Computed values

Within r²SCAN+rVV10 with HSE06 band edges, the Ag₂SO₄ (011)/BaSnO₃ (110) interface is found to have a valence offset (film less substrate) of 0.177 eV and a conduction offset (film less substrate) of 0.755 eV. Within r²SCAN+rVV10 with HSE06 band edges, the SmSF (001)/tetragonal ZrO₂ (001) interface (remark: 4f levels left out) is found to have a valence offset (film less substrate) of 2.22 eV and a conduction offset (film less substrate) of -1.43 eV. Within r²SCAN+rVV10 with HSE06 band edges, the LaOF (100)/cubic La₂O₃ (110) interface is found to have a valence offset (film less substrate) of -0.283 eV and a conduction offset (film less substrate) of 1.20 eV. Within r²SCAN+rVV10 with HSE06 band edges, the Mg₂Ge (110)/Ge (110) interface, lattice match 3 is found to have a valence offset (film less substrate) of -0.323 eV and a conduction offset (film less substrate) of -0.573 eV. the LiI (100)/Na₃AgO₂ (110) interface was studied in r²SCAN+rVV10 with HSE06 band edges, where its valence offset (film less substrate) equals -1.64 eV and its conduction offset (film less substrate) equals 1.03 eV. the MgSiN₂ (010)/Si₂N₂O (110) interface was studied in r²SCAN+rVV10 with HSE06 band edges, where its valence offset (film less substrate) equals 1.23 eV and its conduction offset (film less substrate) equals 0.166 eV. the cubic ZnS (110)/CdZnTe₂ (100) [zincblende (110)] interface was studied in r²SCAN+rVV10 with HSE06 band edges, where its valence offset (film less substrate) equals -1.24 eV and its conduction offset (film less substrate) equals 0.639 eV. Within r²SCAN+rVV10 with HSE06 band edges, the AlInN₂ (100) [wurtzite (11-20)]/MgSiAs₂ (100) interface is found to have a valence offset (film less substrate) of -0.552 eV and a conduction offset (film less substrate) of 0.206 eV. the LaOCl (001)/Si (100) interface was studied in r²SCAN+rVV10 with HSE06 band edges, where its valence offset (film less substrate) equals -3.58 eV and its conduction offset (film less substrate) equals 0.910 eV. Within r²SCAN+rVV10 with HSE06 band edges, the BiOBr (001)/BiCuS₂ (001) interface is found to have a valence offset (film less substrate) of -1.83 eV and a conduction offset (film less substrate) of -0.239 eV. Cmc21 Zn2PN3(100) on R-3c Cr2O3(01-12) was studied in r²SCAN+rVV10 with HSE06 band edges, where its valence offset (film less substrate) equals 0.246 eV and its conduction offset (film less substrate) equals -0.0866 eV. Fm-3m KBr(110) on Pnma SnSe(100) was studied in r²SCAN+rVV10 with HSE06 band edges, where its valence offset (film less substrate) equals -2.23 eV and its conduction offset (film less substrate) equals 2.31 eV.